Task: estimate the HSE06 hybrid DFT result for a-InGaZnO<sub>4</sub> (cooled at 3 K/ps) with interstitial O (at a site where it rests at charge 0 as a peroxide ion, with O bonded to Ga at 1.98 Å, In at 2.39 Å, In at 2.48 Å, and O bonded to Zn at 2.09 Å, Zn at 2.12 Å, Ga at 2.13 Å) (remark: a learned potential made the glass; not checked against measurements, and a related check on crystals missed; the RPA puts such levels lower in energy; one site in one model; includes a lasting rearrangement of the glass).
Answer: transition level below conduction band (0/-2) 0.76 eV